First-principles data

According to r²SCAN+rVV10, the (100) surface of body-centred tetragonal (P42/mnm) GaN (Δμ(H2O) of -1.0 eV w.r.t. an isolated water molecule at 0 K, minimum-energy termination located) (remark: not checked against measurements) has a water coverage of 11.5 H2O per nm².